Computed values

crystal	symmetry	case	method	result
TiRuCN	No. 166	-	r2SCAN+SOC	volume per atom 10 Å^3/atom
K2MoOBr5	No. 107	-	PBEsol+DMFT	largest long-lived d-shell local moment in the paramagnetic state 0.935 μB; max. instantaneous d moment 1.765 μB
SrCu2GaSn	No. 44	on the lattice of SrAg2GaSn	HSE06	calculated band gap 0.0 eV
Ta2HfVN4	No. 99	on the lattice of Ta2NbVN4	PBEsol+DMFT	calculated band gap 0.0 eV